Simulation summary

Within optB88-vdW, Sr2Cu3Ge (R-3m) is found to have a formation energy of -0.19 eV per atom.
Within LDA, NbW₂S₄Te₂ (Cm) (at 4.5 GPa) is found to have a volume of 18.3 Å³ per atom.
Within PBEsol, γ′-Ni₄N (-2.4% biaxial strain in the (001) plane, other dimensions held) is found to have a density of states within about 0.2 eV of the Fermi level of 1.553 states/eV per atom, a spin polarisation near the Fermi level of -36.74 %, a largest spin moment on one atom of 0.610 μB, an energy relative to the unstrained cell of 21.38 meV/atom and a mean in-plane stress, positive in tension of -15.62 GPa.
Within r2SCAN, SrNbNO₂ (P4mm) (+3% shear strain between [100] and [001]) is found to have a lowest optical phonon at the zone centre (negative if imaginary) of 138.3 cm⁻¹, a mean electronic relative permittivity of 4.944 and a long-wavelength refractive index (mean over directions) of 2.224.
Within r2SCAN, CdHgZn₂Te₄ (Cm) (+2% uniaxial strain along [100]) (remark: without LO-TO splitting) is found to have a highest zone-center phonon of 170 cm⁻¹.
Within mBEEF, MgCdTe2 (Pmc21) is found to have a volume of 34.6 Å³ per atom.
In₂Al₂N₃Sb (Cm) was studied in PET-MAD-S 1.6 (machine-learned potential), where its bulk modulus equals 96 GPa.
WMo₇ (I4/mmm) was studied in HSE06, where its calculated band gap equals 0.00 eV.
beta-Al2TiO5 (Cmcm) was studied in DSH, where its calculated smallest direct gap equals 6.738 eV.
CaPtGeSi2 (Fmm2) was studied in r2SCAN-L, where its calculated band gap equals 0.00 eV.
Within mBEEF, Ti₂S (P6₃/mmc) (on the lattice of Hf2S) is found to have a calculated band gap of 0.00 eV. In experiments on unstrained Ti2S (Pnnm), the band gap is 0 eV (metallic, no gap).
RuSbAs (Pmn2₁) was studied in r2SCAN, where its density equals 8.607 g/cm³, its mean distance to the nearest neighbour equals 2.524 Å, its lattice constant a equals 3.117 Å, its lattice constant b equals 5.703 Å, its lattice constant c equals 6.463 Å and its mean distance from the Ru site to its 6 nearest neighbours equals 2.567 Å. In experiments on RuSbAs (loellingite, Pnnm), the density is 8.45 g/cm³ (298 K).
Pt₂Co₃ (R-3m) was studied in MS1 (remark: doubtful: it includes the strain energy of another functional's geometry), where its formation energy equals -0.15 eV per atom.
LaScGa₂ (P4/mmm) was studied in PET-MAD-S 1.6 (machine-learned potential), where its lowest optical phonon at the zone centre (negative if imaginary) equals 74.05 cm⁻¹.
GaSeCl (P2₁/m) was studied in PBEsol+D3(BJ), where its calculated band gap equals 1.73 eV.
Mg2Cd3ZnSe6 (C222) was studied in PBEsol, where its calculated band gap equals 1.20 eV.
Within MACE-MPA-0 (machine-learned potential), Co2Al2GaSi (Imma) is found to have a bulk modulus of 118 GPa.
Mo₄ZnGaC₂ (P-6m2) was studied in PBEsol, where its density of states within about 0.2 eV of the Fermi level equals 0.523 states/eV per atom, its shear modulus (Hill average) equals 112.5 GPa, its Young's modulus (Hill average) equals 285.4 GPa, its elastic constant C11 equals 342.4 GPa, its elastic constant C12 equals 97.21 GPa and its elastic constant C13 equals 165.8 GPa.
Within PBEsol, BeO (P42/mnm) (+4.5% uniaxial strain along [100]) is found to have a lowest optical phonon at the zone centre (negative if imaginary) of 195.7 cm⁻¹, a mean electronic relative permittivity of 3.059 and a long-wavelength refractive index (mean over directions) of 1.749. In experiments on unstrained BeO (hexagonal, P63mc), the refractive index is 1.719 (293 K). In experiments on unstrained BeO (wurtzite, P63mc), the electronic permittivity is 3.
Within PBEsol, Mg₂PbHg₃Se₃Te₃ (Cm) is found to have a transverse speed of sound in a polycrystal of 1.290 km/s and an elastic Debye temperature of 136.6 K.
I8BrCl3 (P1) (-2.25% biaxial strain in the (100) plane, other dimensions held) was studied in mTASK, where its calculated smallest direct gap equals 2.146 eV.
La₂TeS (R3m) was studied in r2SCAN+SOC, where its calculated band gap equals 0.00 eV.
VAl (Cmmm) was studied in HSE06 (remark: doubtful: it includes the strain energy of another functional's geometry), where its formation energy equals -0.33 eV per atom.
MgZnSi2Sb3P (P1) (+0.8% uniaxial strain along [001]) was studied in r2SCAN, where its lowest optical phonon at the zone centre (negative if imaginary) equals 63.47 cm⁻¹.
Within r2SCAN, Ca₂Zn₃O₅ (R3m) is found to have a calculated smallest direct gap of 1.738 eV.
Within HISS, Li₆YLuSb₄ (C2/m) is found to have a calculated smallest direct gap of 0.382 eV and a hole mass (harmonic mean over directions) of 0.212 m_e.
Ba₂AuO₄ (I4/mmm) was studied in LDA, where its volume equals 15.5 Å³ per atom.
Within r2SCAN+SOC, LaCu₂Ga₃ (P6/mmm) (+0.8% biaxial strain in the (10-10) plane) is found to have a volume of 17.4 Å³ per atom.
CoPt₂Sn (P4/mmm) was studied in r2SCAN (remark: not the ground state), where its formation energy equals -0.25 eV per atom.
Within r2SCAN+D3(BJ)-ATM, ZrTi2CuCd2 (I4/mmm) is found to have a magnetic moment of 0.49 μB per atom.
Li₂PtH₆ (Fm-3m) was studied in CHGNet 0.3.0 (machine-learned potential), where its volume equals 8.5 Å³ per atom.
Within AM05, Sr2HgO2Cl2 (C2/m) (-1% biaxial strain in the (001) plane) is found to have a calculated smallest direct gap of 3.877 eV.